Computed values

At the r²SCAN level, interstitial H in amorphous In-Ga-Zn oxide (In:Ga:Zn = 2:2:1) (168-atom sample no. 3) (remark: a learned potential made the glass; not checked against measurements) shows an average site energy over all O sites, referenced to the lowest-energy configuration found, q = +1 of 0.88 eV and an energy standard deviation across all O sites, charge +1 of 0.44 eV.

At the r²SCAN level, oxygen vacancy in 2:1:1 amorphous In-Ga-Zn oxide (In:Ga:Zn cation ratio) (171-atom supercell, sample 2) (remark: a learned potential made the glass; not checked against measurements) shows an arithmetic mean of the locally relaxed energies at all O sites, relative to the lowest-energy form found, at charge +2 of 1.46 eV and a std. dev. of the energy over all O sites, charge +2, locally relaxed structures of 0.73 eV.

At the r²SCAN level, H interstitial in amorphous InGaZnO4 (cooling rate 3 K/ps) (168-atom supercell, sample 8) (remark: a learned potential made the glass; not checked against measurements) shows an average site energy over all O sites, referenced to the lowest-energy configuration found, q = +1 of 0.93 eV and an energy standard deviation across all O sites, charge +1 of 0.36 eV.

According to r²SCAN, oxygen vacancy in 3:1:2 amorphous In-Ga-Zn oxide (In:Ga:Zn cation ratio) (168-atom supercell, sample 3) (remark: a learned potential made the glass; not checked against measurements) has an arithmetic mean of the locally relaxed energies at all O sites, relative to the lowest-energy form found, at charge +2 of 1.46 eV and a std. dev. of the energy over all O sites, charge +2, locally relaxed structures of 0.71 eV.

According to r²SCAN, O-vacancy defect in amorphous In2O3 (180-atom supercell, sample 7) (remark: a learned potential made the glass; not checked against measurements) has an arithmetic mean of the locally relaxed energies at all O sites, relative to the lowest-energy form found, at charge +2 of 1.62 eV and a std. dev. of the energy over all O sites, charge +2, locally relaxed structures of 0.54 eV.

At the r²SCAN level, interstitial H in amorphous In-Ga-Zn oxide (In:Ga:Zn = 1:1:4) (156-atom sample no. 6) (remark: a learned potential made the glass; not checked against measurements) shows an average site energy over all O sites, referenced to the lowest-energy configuration found, q = +1 of 0.79 eV and an energy standard deviation across all O sites, charge +1 of 0.33 eV.

At the r²SCAN level, H at an interstitial site in amorphous In-Sn-Zn oxide (In:Sn:Zn = 3:1:2 at. ratio) (145-atom supercell, sample 1) (remark: a learned potential made the glass; not checked against measurements) shows an average site energy over all O sites, referenced to the lowest-energy configuration found, q = +1 of 0.81 eV and an energy standard deviation across all O sites, charge +1 of 0.37 eV.

According to r²SCAN, interstitial H in amorphous In-Ga-Zn oxide (In:Ga:Zn = 10:1:1) (177-atom sample no. 4) (remark: a learned potential made the glass; not checked against measurements) has an average site energy over all O sites, referenced to the lowest-energy configuration found, q = +1 of 0.91 eV and an energy standard deviation across all O sites, charge +1 of 0.36 eV.